Calculated properties

Within r²SCAN+rVV10, Ruddlesden-Popper Sr4Ti3O10 with 2 Ti replaced by Zr per 2 formula units (most stable of the configurations tested, unstressed P21/c structure) (remark: not checked against measurements; the Ruddlesden-Popper cell can't hold tilts that may lower it) is found to have an effective number of neighbours coordinating titanium of 5.9, a largest titanium shift from the ideal position of 0.14 Å, a ⟨Zr–X⟩ bond length of 2.068 Å, a min. Zr bond length of 2.050 Å, an effective number of neighbours coordinating zirconium of 6 and a largest zirconium shift from the ideal position of 0.00 Å.
Within a mean-field microkinetic model on r²SCAN+rVV10//rev-vdW-DF2 (worse than guessing on published processes), the Ir(hfac)(CO)2/NH3 thermal ALD process for Ir on Ir(211) (doses: 10 Pa for 2 s then 100 Pa for 10 s, with 5 s purges, hfac: hexafluoroacetylacetonate) (remark: this model missed its lab check; every site acts as a step edge in the model; the precursor already loosens a ligand as it lands; the model has no sink for the precursor's carbon, so any that stays limits growth; self-limited growth) is found to have a net areal density of Ir atoms added per cycle at 300 °C of 5.3 atoms/nm² and a net areal density of Ir atoms added per cycle at 400 °C of 4.1 atoms/nm².
A Ga atom (with a share of the trapped electrons; neighbours O at 1.86, 1.91 and 1.98 Å; nearest metal In at 2.62 Å; 2.75 Å from the defect) at an O vacancy holding one H (charge -1; as H on metal; the missing O was bonded to 2 In and 1 Ga; nearest metals In at 1.9 Å, In at 2.0 Å, Ga at 2.8 Å, In at 3.4 Å and In at 3.4 Å) in amorphous In-Ga oxide (In:Ga = 2:1) was studied in LAK on r²SCAN geometries (remark: such values missed their lab check; a learned potential made the glass; it may ionize in a larger cell; metals trap two of the electrons, and in HSE06 such forms are almost never as stable as charge +1; includes a lasting rearrangement of the glass), where its C_Q(⁷¹Ga) equals 31.1 MHz and its asymmetry parameter η of the electric field gradient tensor equals 0.65.
Within HSE06 on r²SCAN geometries, an O atom (neighbours Zn at 1.94 Å (which has 4 O), Zn at 2.13 Å (4 O), In at 2.14 Å (6 O), In at 2.22 Å (3 O); 2.91 Å from the defect) at an O vacancy with one H 2.6 Å away (charge -1; as H on metal; the missing O was bonded to 2 In and 1 Zn; the metals nearest to the vacant site are In at 1.5 Å, In at 1.9 Å, Zn at 3.3 Å, Zn at 3.4 Å and Zn at 3.5 Å) in a-InGaZnO4 at a low density of 5.53 g/cm³ (remark: such values missed their lab check; a learned potential made the glass; the structure isn't a minimum in HSE06; metals trap two of the electrons, and in HSE06 such forms are almost never as stable as charge +1) is found to have a nuclear quadrupole coupling constant C_Q of ¹⁷O of 1.97 MHz and an asymmetry parameter η of the electric field gradient tensor of 0.69.
Within PBEsol ΔSCF on r²SCAN+rVV10 geometries, a C atom (bonded to 3 H and C; one of 4 alike) of intact adsorbed Si(OEt)4 on bare, unpassivated (-111) surface of the monoclinic polymorph of HfO2 (surface concentration Γ = 0.76 nm⁻²) (remark: its lab check passed, but had no case like this) is found to have a C 1s core-level binding energy (CLBE, from the surface's pre-adsorption vacuum level, aligned to one measured peak) of 290.40 eV.
The band of the rock of CH3 bonded to three Ru (6 modes per cell) at the reacting site after the step AlMe2* → AlMe* + Me* (earlier: AlMe3 monomer dissociates at its bond to Me) on bare Ru(0001) (1.0 nm² cell) was studied in r²SCAN+rVV10 (remark: such values missed their lab check in r2SCAN+rVV10; one Me had left the Al atom beforehand, which the equation doesn't show; the product may have lower forms), where its harmonic band position averaged over modes with intensities as weights equals 459 cm-1 and its harmonic wavenumber with deuterium substituted for hydrogen equals 341 cm-1.
Within r²SCAN molecular dynamics, the recoil ejection of GeH from the surface of Si0.5Ge0.5(100)-2×1 passivated with one hydrogen atom per dimer atom (kick 50° from the outward normal at a random open azimuth to the group GeH as a whole, which has 2 Ge-Ge and 1 Ge-Si bonds to the surface and whose Ge lies 1.45 Å below the highest atom, 1.22 nm² cell at 0 K, one trajectory after a recoil of 9.039 eV) is found to have a local moment μ(GeH) (within atomic spheres, t = 205.89 fs) of 0.34 μB, a local moment μ(GeH) (within atomic spheres, t = 269.44 fs) of 0.37 μB and a local moment μ(GeH) (within atomic spheres, t = 344.25 fs) of 0.38 μB.
An Ag dopant on a Ge site (Ag_Ge) in hexagonal germanium oxide was studied in r2SCAN meta-GGA, where its distance between Ag and its nearest neighbor O in the -1 charge state equals 1.99 Å, its Ag off-site displacement, q = -1 equals 0.05 Å, its distance between Ag and its nearest neighbor O in the -2 charge state equals 2.08 Å, its Ag off-site displacement, q = -2 equals 0.31 Å, its distance between Ag and its nearest neighbor O in the -3 charge state equals 2.31 Å and its Ag off-site displacement, q = -3 equals 0.32 Å.
An ordered monolayer of the phosphonic acid C11H26NO3P (R-PO(OH)2 → RPO3H* + H*, R = 11-aminoundecyl, H* on a surface anion) on pristine α-Al2O3(0001) (surface density 5.11 molecules per nm², 1 in each cell) was studied in optB88-vdW on rev-vdW-DF2 geometries (remark: not checked against measurements; protons moved, so the layer isn't quite the equation's product; includes a rearrangement of the surface), where its ΔE_rxn per molecule (vs uncoated surface + gas, negative if favourable) equals -4.90 eV.
In on Nb's site at the 1/2⟨111⟩ screw dislocation in niobium metal (Nb) (Im-3m) (b = 1/2⟨111⟩, ξ ∥ ⟨111⟩, defect repeated periodically every 8.5 Å along the line) was studied in GGA-PBEsol, where its dNN(In) in the bulk equals 2.88 Å and its Lowdin charge of In, bulk equals -0.76 e.
Within RPBE//r²SCAN+rVV10, the reaction O-H* + SiH3(NiPr2) → O-SiH3* + HNiPr2 (first ligand exchange) on GaAs(110) with adsorbed OH (one per top Ga) and H (one per top As) (surface cell area 1.35 nm²) (remark: not checked against measurements) is found to have an adsorption energy of the reactant before it reacts (negative values mean binding) of 0.30 eV, a reaction energy with both reactants and products at infinite separation of -0.70 eV, an energy of reaction from isolated reactants to adsorbed products, before any product desorbs of -0.08 eV and a ΔE_des of the gaseous product of -0.61 eV.
Within HSE06 on r²SCAN geometries, a Ga atom (bonded to 5 O; 2.76 Å from the defect) (the lower in coupling of 2 such) at interstitial H (charge -1; as a hydroxyl; nearest metals Ga at 2.6 Å, Ga at 2.6 Å, Ga at 2.8 Å, Ga at 2.8 Å and In at 3.0 Å) in a-InGaO (In:Ga = 1:5) (remark: such values missed their lab check; a learned potential made the glass; the structure isn't a minimum in HSE06; metals trap two of the electrons, and in HSE06 such forms are almost never as stable as charge +1; includes a lasting rearrangement of the glass) is found to have a C_Q(⁷¹Ga) of -18.7 MHz.
Within r2SCAN meta-GGA, a Pd dopant on a Nb site (Pd_Nb) in Nb4N3 (I4/mmm) (most favorable crystallographically distinct site) is found to have a Bader charge on Pd of -0.38 e, an atomic magnetic moment of palladium of 0 μB, a trace of the relaxation volume tensor of 2.5 Å³, a closest Pd-N contact of 2.45 Å and a closest Pd-Nb contact of 2.64 Å.
An O atom (of a hydroxyl; neighbours Zn at 1.99 Å (which has 4 O), Zn at 2.04 Å (4 O), Zn at 2.07 Å (5 O); H at 0.999 Å; 1.0 Å from the defect) at interstitial H (charge +1; as a hydroxyl; nearest metals Zn at 2.3 Å, Zn at 2.4 Å, Zn at 2.6 Å, Zn at 2.7 Å and Zn at 2.8 Å) in amorphous In-Zn oxide (In:Zn = 1:5) was studied in r2SCAN meta-GGA (remark: not checked against measurements; a learned potential made the glass; includes a lasting rearrangement of the glass; without the cell's charged background, about 0.2 eV higher per unit of positive charge; with the core hole its sign may differ), where its initial-state O 1s binding energy relative to the average for oxygen in the defect-free film equals 0.27 eV and its initial-state chemical shift of the O 1s XPS binding energy from the same atom's defect-free value equals 0.39 eV.
An ordered monolayer of the alkene C10H20 (C-H* + R-CH=CH2 → C-CH2CH2R*, R = octyl) on diamond(111), with one H on each top C atom (5.21 molecules per nm², 2 per cell) was studied in optB88-vdW on rev-vdW-DF2 geometries (remark: this kind of calculation missed its lab check; such changes were mostly too negative), where its work function change upon coating (vacuum level shift, no band bending) equals -0.40 eV.
a Ga vacancy near the HfO2/GaAs(110) interface (5.0 Å from interface 2 on the GaAs side, lower GaAs (110) abutting HfO2, 4×As coordination) was studied in HSE06 hybrid DFT (remark: one site in one model; this method missed its lab check), where its 75As isotropic hyperfine interaction at the main spin-bearing atom, charge state -2 equals 288.8 MHz.
Within r²SCAN+rVV10, the band of the Ni-C stretch of C bonded to Ni and O (one mode per cell) at the reacting site after the step Ni(CO)4 → Ni(CO)3* + CO* on pristine Rh(111) (1.0 nm² supercell) (remark: not checked against measurements; the product may have lower forms) is found to have an out-of-plane IR intensity per cell of 14 km/mol.
Within optB88-vdW//rev-vdW-DF2, adsorbed MoBr4 on Mo(110) with preadsorbed NH at 10.7 per nm² (1.12 nm² surface supercell) (remark: the same calculation in rev-vdW-DF2 missed its lab check on clean surfaces; an adsorbed state may be short-lived) is found to have an adsorption energy ΔE_ads (exothermic negative) of -3.08 eV.
The band of the Hf-O stretch of O bonded to C and Hf (mixed with the skeletal bend at O bonded to C and Hf; one mode per cell) at the reacting site after the step O-HfCl3* + glycol → O-HfCl2(OCH2CH2OH)* + HCl (earlier: HfCl4 binds at O-H and loses Cl as HCl) on alpha-cristobalite SiO2 (101) surface carrying 4.9 × 10¹⁴ single silanols/cm² (1.6 nm² supercell) was studied in rev-vdW-DF2 (remark: not checked against measurements; the product may have lower forms), where its out-of-plane IR intensity per cell equals 2.7 km/mol.
N hopping between interstitial positions in tantalum metal (Ta) (Im-3m) was studied in PBEsol + harmonic transition-state theory on rescaled r²SCAN geometries and vibrations (remark: the same calculation in r2SCAN missed its lab check on diffusivities), where its log₁₀[D(100 °C)/(m² s⁻¹)] equals -26.9, its log₁₀[D(400 °C)/(m² s⁻¹)] equals -17.8, its log₁₀[D(800 °C)/(m² s⁻¹)] equals -13.7, its activation energy for diffusion from the Arrhenius slope at 400 °C equals 1.50 eV and its log10 D0 (D0 in m²/s, T = 400 °C) equals -6.6.
Within r²SCAN+rVV10, a Sc dopant on a Cd site (Sc_Cd) in Mg3CdTe4 (P-43m) (chemically ordered alloy) is found to have an unpaired-electron count n_unp at a net charge of +1 of 0.0 and an unpaired-electron count n_unp at a net charge of 0 of 1.
Within r²SCAN+rVV10, wurtzite ZnO with Ca on 25% of the cation sites ((0001) film at -2% biaxial strain, one quasi-random Zn36Ca12O48 cell) is found to have a cell volume normalized per cation site of 25.28 Å³, a c/a ratio of 1.620, a mean wurtzite u value of 0.3800 and an in-plane film stress, averaged over the two in-plane directions (tensile > 0) of -2.7 GPa.
The reaction Si-CH3 + H2S → Si-SH + CH4 of one molecule with one Si-CH3 bond in porous organosilicate glass (SiCOH) with two methyl groups to three Si (modelled as Si27C18O45H54) (at one 1.84 Å bond picked for a low transition state, with the attacked Si bonded to 3 O and 1 C, and the leaving C to 3 H and 1 Si at angles of 111°, 111° and 112° to the bond) was studied in r²SCAN on r²SCAN+rVV10 geometries (remark: not checked against measurements; the glass is a bond-switching model), where its reactant complex energy with respect to the isolated molecule and the empty glass equals -0.16 eV.
O on Se's site next to P on Se's site in 2H-WSe2 (P63/mmc) (2H polytype, at the measured lattice, charge -1, C3v symmetry, local vibrational mode: the highest of 5) was studied in r2SCAN meta-GGA, where its isotopic shift in harmonic frequency when the defect's ¹⁶O is replaced by ¹⁸O equals -27.9 cm-1.